DFT results

1. SiMe3(NMe2) adsorbed on Si0.5Ge0.5(100), with OH on each dimer's Si and H on its Ge, on alternate sides of the row, molecular adsorbate, areal density 0.82 nm⁻²: r2SCAN+rVV10 (remark: one random arrangement of the alloy) d_min(H···N) for O-H···N hydrogen bonds donated by the surface 1.64 angstrom, largest change in Si-N bond length on adsorption 0.032 angstrom, largest change in C-N bond length on adsorption 0.015 angstrom, largest change in Si-C bond length on adsorption -0.013 angstrom
2. monoclinic HfO2, vacancy on O's site, O site with CN = 3, net defect charge +2 e: DFT-HSE06 (remark: a lower structure may have been missed; this charge state may not be the stable one) separation between the vacancy site and its nearest O neighbour 2.15 angstrom, radial distance r from the vacancy site to each of the 3 nearest Hf atoms 2.28 angstrom, d(vacancy–O) for the 2nd nearest O 2.36 angstrom, distance of the 3rd closest oxygen atom from the vacancy center 2.47 angstrom
3. gaseous C2H⁺, triplet, cation of: ethynyl radical: r2SCAN-D4//ωB97X-D3(BJ) (remark: the singlet is spin-contaminated, so the true gap is probably about twice this) singlet–triplet electronic energy gap (E_S − E_T) 0.55 eV
4. an interstitial O2 molecule in amorphous In-Ga oxide (In:Ga = 1:5), at a site beside a void where it rests at charge 0 as a triplet O2 molecule, with O bonded to no metal, and O bonded to no metal: HSE06 (relaxed in HSE06) (remark: a learned potential made the glass; not checked against measurements, and a related check on crystals missed; one site in one model) (0/-1) defect level below the bottom of the conduction band 1.10 eV